DFT results

With r²SCAN, we obtain for B8 barium oxide (on the lattice of RaO) a CBM effective mass of 0.62 m₀. In the lab, unstrained BaO (phase not stated) shows an electron mass of 0.59 m_e (600 K, Hall mobility).
With GGA-PBEsol, we obtain for monoclinic K1 S2 Sc1 (C2, monoclinic) a calculated lowest direct band-gap energy E_dir of 2.603 eV.
Calculations on tetragonal Cu1 Ga1 Se4 Sn1 (I-4, tetragonal) (-1% biaxial strain in the (001) plane) with r²SCAN yield a strain energy of 0.979 meV per atom and an average in-plane stress (tensile positive) of -0.587 GPa.
Calculations on monoclinic Ni2 Pt6 Ta1 (C2/m, monoclinic) with SG4 yield a near-Fermi-level density of states (DOS, window half-width ≈ 0.2 eV) of 0.964 states/eV per atom.
With r²SCAN, we obtain for orthorhombic beryllium silicon nitride (-0.75% biaxial strain in the (001) plane) a hole effective mass (harmonic mean over directions) of 0.825 m₀, a strain energy of 1.980 meV per atom and an average in-plane stress (tensile positive) of -4.701 GPa.
With OFR2, we obtain for monoclinic Mg1 O2 Ta1 (C2/m, monoclinic) a near-Fermi-level density of states (DOS, window half-width ≈ 0.2 eV) of 0.210 states/eV per atom and an average Fermi velocity of 6.887 10⁵ m/s.
With optB88-vdW, we obtain for rhombohedral Bi1 La1 O6 Sn2 (R-3, rhombohedral) a hole effective mass (harmonic mean over directions) of 1.452 m₀.
Calculations on hexagonal Al1 La1 Zn1 (P6₃mc, hexagonal) (on the lattice of LaZnIn) with rMS-RPBEl yield a calculated energy gap of 0.00 eV.
With r²SCAN, we obtain for monoclinic Bi1 Sb1 Se3 (Cm, monoclinic) a formation enthalpy of -0.32 eV per atom.
Calculations on trigonal Ge4 Ir1 (P3₁21, trigonal) with SevenNet-0 (machine-learned potential) yield a formation enthalpy of -0.20 eV per atom.
With r²SCAN+D3(BJ), we obtain for monoclinic B2 F8 V1 (C2/m, monoclinic) a formation enthalpy of -2.98 eV per atom.
With r²SCAN, we obtain for tetragonal Cl4 I2 K2 Te1 (I4/m, tetragonal) a formation enthalpy of -1.29 eV per atom.
With r²SCAN, we obtain for monoclinic Cd2 K2 Sr1 Te4 (C2/m, monoclinic) a CBM effective mass of 0.24 m₀.
With MACE-MPA-0 (machine-learned potential), we obtain for orthorhombic Ag6 In1 Ni2 (Immm, orthorhombic) a K0 of 91 GPa.
With HSE06, we obtain for Sr2Zn3Al5 (P-4m2) (-1.5% biaxial strain in the (110) plane) a calculated energy gap of 0.00 eV.
With r²SCAN+D3(BJ), we obtain for rhombohedral Bi3 In1 S2 Te4 (R3m, rhombohedral) a volumetric mass density of 7.133 g/cm^3, a mean NN distance of 2.946 Å, a cell parameter a of 4.202 Å, a unit-cell edge length c of 60.12 Å and an average distance from the In site to its 3 nearest neighbors of 2.655 Å.
Calculations on cubic H6 Rb2 Si1 (Fm-3m, cubic) (-2% biaxial strain in the (111) plane) with mTASK yield a hole effective mass (harmonic mean over directions) of 2.604 m₀.
With WC, we obtain for cubic calcium titanium sulfide (Pm-3m, cubic) a formation enthalpy of -1.44 eV per atom.
Calculations on cubic Cu3 Li1 Te4 Zr1 (P-43m, cubic) (+2.4% shear strain between [001] and [110]) with r²SCAN-L yield an onset energy of strong light absorption (abs. coeff. 10/μm) of 2.107 eV, a power reflection coefficient at 589 nm of 37.32 %, a RI at 589 nm of 4.086, a 589 nm extinction coefficient of 0.458, a RI at 193 nm of 2.051 and a 193 nm extinction coefficient of 2.023.
With r²SCAN, we obtain for monoclinic Pt3 Se4 (C2/m, monoclinic) a formation enthalpy of -0.22 eV per atom.
With PET-OMat-S (machine-learned potential), we obtain for rhombohedral Ge4 O7 S1 (R3, rhombohedral) a cell volume per atom of 10.5 Å^3/atom.
Calculations on HfTiVTa2C5 (Pm) (+1.6% biaxial strain in the (001) plane) with HSE06 yield a cell volume per atom of 10.9 Å^3/atom.
With revPBE0, we obtain for orthorhombic In1 K1 S2 (Pna2₁, orthorhombic) (+2% biaxial strain in the (100) plane) a calculated energy gap of 3.78 eV.
With r²SCAN+rVV10, we obtain for tetragonal Au1 In1 Sn1 Te4 (I-4, tetragonal) a calculated lowest direct band-gap energy E_dir of 0.547 eV.
With GGA-PBEsol, we obtain for orthorhombic Ce1 Fe1 Ge2 (Cmcm, orthorhombic) (on the lattice of CeFeSi2) a near-Fermi-level density of states (DOS, window half-width ≈ 0.2 eV) of 1.139 states/eV per atom.
With r²SCAN, we obtain for trigonal Co1 Fe1 Mn2 Ni2 (P3m1, trigonal) (+4.5% shear strain between [11-20] and [1-100]) a near-Fermi-level density of states (DOS, window half-width ≈ 0.2 eV) of 0.641 states/eV per atom, a spin polarization near EF of -54.89 %, a maximum site-projected spin moment of 3.630 Bohr magnetons, a strain energy of 6.125 meV per atom and a shear stress σs of 3.716 GPa.
With r²SCAN, we obtain for tetragonal Ta5 V4 (I4/mmm, tetragonal) a formation enthalpy of 0.03 eV per atom.
With PBEsol+U+SOC, we obtain for tetragonal Al3 Cu1 P2 S2 (P-4m2, tetragonal) (on the lattice of CuAl3P2Se2) a calculated lowest direct band-gap energy E_dir of 1.854 eV.
With r²SCAN, we obtain for monoclinic B2 Pd2 Pt1 (C2, monoclinic) a cell volume per atom of 12.2 Å^3/atom.
With GGA-PBEsol, we obtain for orthorhombic Ag1 Cu4 Pd1 Sn2 (Pmm2, orthorhombic) a near-Fermi-level density of states (DOS, window half-width ≈ 0.2 eV) of 0.304 states/eV per atom.
With PET-MAD-S 1.6 (machine-learned potential), we obtain for tetragonal Ca2 N4 Ti1 Zr1 (P4mm, tetragonal) a formation enthalpy of -1.62 eV per atom.
With HSE06, we obtain for tetragonal Ag2 Mn1 Se4 Si1 (I-4, tetragonal) a calculated energy gap of 2.21 eV.